First-principles data

| crystal | space group | case | functional | remark | surface energy γ [J/m^2] |
|---|---|---|---|---|---|
| OsSbTe | P21/c | (001) surface, 9.2 Å film | HSE03 | doubtful: it includes the strain energy of another functional's geometry | 1.18 |